{"formula": "WTeCl4", "sg": "P-1", "xc": "rev-vdW-DF2", "volume per atom [Å³/atom]": 27.6}
{"formula": "OsAsSe", "sg": "#14", "xc": "DFT-r2SCAN", "volume per atom [Å³/atom]": 17.8}
{"formula": "MnAgF6", "sg": "R-3", "xc": "DFT-PBEsol", "remark": "doubtful", "volume per atom [Å³/atom]": 12.8}
{"formula": "Zn₂AlGa₃O₈", "sg": "#166", "xc": "MACE-MPA-0 (machine-learned potential)", "volume per atom [Å³/atom]": 10.6}